Ru (elemental ruthenium) [P63/mmc, no. 194], cleavage on the (11-22) plane, cleaved between atomic layers spaced 1.14 Å apart / r2SCAN+rVV10 on r2SCAN geometries (remark: not checked against measurements) / relaxed work of separation (both faces together, in the 1×1 cell) 7.65 J/m² / rigid work of separation (both faces together, unrelaxed) 8.00 J/m² / peak traction (in rigid separation, estimated at r2SCAN's peak opening) 46.5 GPa
Nd/Al co-doped SrTiO3 perovskite (1 Nd replacing Sr and 1 Al replacing Ti per 8 f.u.), one special quasirandom structure, stress-free geometry, space group P1, pseudocubic a ≤ b ≤ c, mechanically clamped single domain at 0 K / PBEsol (remark: the same calculation in r2SCAN+rVV10 missed its lab check; the cell is polar, so this may be a frozen ferroelectric's response; omits the quantum motion that keeps real SrTiO3 non-polar) / permittivity between fields of ±1 MV/cm (along a) 149 / polarization induced by 1 MV/cm (along a, in the stiffer sense) 11.73 μC/cm² / energy density stored at 1 MV/cm (along a, in the stiffer sense) 4.72 J/cm³ / polarization induced by 1 MV/cm (along a, in the softer sense) 14.52 μC/cm² / energy density stored at 1 MV/cm (along a, in the softer sense) 5.12 J/cm³
Al3Hf [I4/mmm, no. 139], free-standing 2.35 nm thick (112) film, TiAl3-type structure, 10-atomic-layer film / PBEsol + non-self-consistent spin-orbit coupling on rescaled r2SCAN geometries / density of states at the Fermi level 0.404 states/(eV atom)
Br solute atom at the [1-10]-axis Σ3 symmetric tilt CSL boundary on the (112) plane of bcc Mo, lowest-energy site, one solute atom per 0.73 nm² / r2SCAN / shortest Br-Mo distance from the solute 2.65 Å / Bader charge of the Br solute -0.72 e / Voronoi volume of the Br solute 16.5 Å³
SiO2(101) (α-cristobalite, 4.9 single silanols/nm²), reaction Mg-O-H* + Zr(NMe2)4 → Mg-O-Zr(NMe2)3* + HNMe2 (next cycle's ligand exchange; following O-H* + MgCp2 → O-Mg(C5H5)* + CpH and then O-Mg(C5H5)* + H2O → O-Mg(OH)* + CpH; the grafted Mg is bonded to two O and one OH of the surface), cell area 1.63 nm² / r2SCAN+rVV10 (remark: the starting surface has a lower form) / calculated gap of the thin slab with its surface states (after the step, with any gaseous product gone) 4.10 eV
PtAl2 (platinum dialuminide) [Fm-3m, no. 225], In diffusion by exchange with a vacancy, Al-site substitutional–vacancy pair, vacancy also on the Al site / r2SCAN / Bader charge of In (in the lowest state) 0.61 e / magnetic moment of In (in the lowest state) 0 μB / relaxation volume (in the lowest state) 2.6 Å³ / shortest In-Pt distance (in the lowest state) 2.65 Å / shortest In-Al distance (in the lowest state) 2.98 Å
gas-phase ion-pair formation e⁻ + As(NEt2)2(OH) → As(NEt2)(OH)⁻ + NEt2⁺ (rearranged) + e⁻ / PBE0-D3(BJ)//ωB97X-D3(BJ) (remark: not checked against measurements) / thermochemical threshold energy at 0 K 6.74 eV
heterostructure of monolayer HfSe2 on polar monolayer CuBiP2Se6, √3×√3 on 1×1, 30° twist, polar layer lattice-matched by strain, its polarization P directed toward HfSe2, contact at its Cu-side surface / HSE06 on r2SCAN+rVV10 geometries (remark: not checked against measurements) / calculated band gap 1.19 eV